Simulation summary

* Sn(IO₃)₄ (tin(IV) iodate) (P1̄), evaluated at temperature T = 300 K: r2SCAN+rVV10 median mean free path of heat-carrying phonons 8.2 nm, median phonon group velocity (heat-carrying modes) 2.1 km s⁻¹, median heat-carrier lifetime 3.9 ps